DFT results

compound	system	theory	remark	segregation energy from the film's middle (negative if favorable) [eV per Sr]
Pca2_1 ZrO2 (001) slab in vacuum (6 cation layers)	polarization along c, 1×2 surface cell, positive and negative polar surfaces bearing 2 OH⁻ and 2 H⁺ respectively, Sr-doped (1 on Zr sites, with 1 O vacancy, per 53 Å² cell), dopants in the surface cation layer on the positive side	LDA on r2SCAN+rVV10 geometries	the same calculation in r2SCAN+rVV10 missed its lab check	-1.255